formula	space group	case	method	remark	smallest-magnitude principal value of the ²⁹Si hyperfine tensor [MHz]	median-magnitude eigenvalue of A(²⁹Si) [MHz]	²⁹Si HF tensor principal value A_ii (largest in magnitude) [MHz]
4H-silicon carbide	-	Al–Si complex (AlSi–SiC), 4H polytype, charge 0, spin 1/2, on the quasi-cubic site of C and the quasi-cubic site of Si, about C3v symmetry, nucleus: Si with 4 C at 1.90 Å, 3.2 Å from the atom with the most spin	HSE06	the isotropic part lacks core polarization	-24.1	-24.1	-25.0
zinc blende SiGe	-	Hg at the Si position (HgSi), an ordered alloy, charge +1, spin 3/2, about Td symmetry, nucleus: Si with 4 Ge at 2.38 to 2.40 Å, 3.96 Å from the atom with the most spin, mean of 12 alike	HSE06	the ground state is unsure; probably depends on the cell's size; sensitive to the k-mesh; the isotropic part lacks core polarization	1.87	1.89	-1.93
wurtzite GaN	P63mc	Fe on Ga's site next to Si on Ga's site, charge +1, spin 5/2, about C1 symmetry, nucleus: Si with 4 N at 1.77 to 1.79 Å, part of the defect, 3.18 Å from the atom with the most spin	HSE06	the isotropic part lacks core polarization	-1.34	-1.66	-2.91
diamond cubic Si	Fd-3m	Te on Si's site next to Zn on Si's site, charge +1, spin 1/2, about Cs symmetry, nucleus: Si with 4 Si at 2.36 to 2.37 Å, 3.8 Å from the atom with the most spin, mean of 2 alike	HSE06	probably depends on the cell's size; the isotropic part lacks core polarization	-2.81	-3.32	-16.1
zircon-type hafnium silicate	-	P–Ti complex (PSi–TiHf), charge -3, spin 1, about C1 symmetry, nucleus: Si with 4 O at 1.65 to 1.74 Å and 1 P at 2.33 Å, 3.53 Å from the atom with the most spin	HSE06	the isotropic part lacks core polarization	-4.87	-5.48	-6.26
zinc-blende GaP	F-43m	Si on Ga's site next to Si on Ga's site, charge +1, spin 1/2, about C2v symmetry, nucleus: Si with 4 P at 2.28 to 2.31 Å, part of the defect and with the most spin, mean of 2 alike	HSE06	the isotropic part lacks core polarization	-325	-333	-366
β-silicon nitride	-	Pb at the Si position (PbSi), charge -1, spin 1/2, about Cs symmetry, nucleus: Si with 4 N at 1.66 to 1.76 Å, 3.22 Å from the atom with the most spin, mean of 2 alike	HSE06	this charge is never the stable one; the isotropic part lacks core polarization	2.10	5.32	5.87
disilicon dinitride oxide	Cmc21, orthorhombic	Cr at the Si position (CrSi), charge +1, spin 1/2, about C1 symmetry, nucleus: Si with 1 O at 1.61 Å and 3 N at 1.70 to 1.77 Å, 3.0 Å from the atom with the most spin	HSE06	the isotropic part lacks core polarization	-22.4	-22.8	-29.1
low quartz (silica)	-	C–K complex (C_O–K_i), charge 0, spin 1/2, about C1 symmetry, nucleus: Si with 3 O at 1.61 to 1.65 Å and 1 C at 1.84 Å, part of the defect, 1.84 Å from the atom with the most spin	HSE06	the isotropic part lacks core polarization	41.1	45.2	47.0
HfO2	Pca21	Si on Hf's site next to interstitial O, charge +1, spin 1/2, about C1 symmetry, nucleus: Si with 6 O at 1.72 to 1.89 Å, part of the defect, 1.81 Å from the atom with the most spin	HSE06	the electron may be partly the host's own; the isotropic part lacks core polarization	14.3	16.5	17.0